Calculated properties

In3Cr5O12 (space group I213) by r2SCAN+U → volume 11.1 Å³/atom
CsKO (space group P4/nmm) by r2SCAN+rVV10 → formation energy per atom -1.19 eV per atom
AsOBr (space group P21/c) by the Bethe-Salpeter equation (on r2SCAN's bands) → Bethe-Salpeter binding energy Eb of the first singlet exciton 0.416 eV, first bright exciton energy above S1 0.000 meV
Cs4OCl2 (space group I4/mmm) by HSE06 → calculated smallest valence-to-conduction band separation at the same k-point 1.71 eV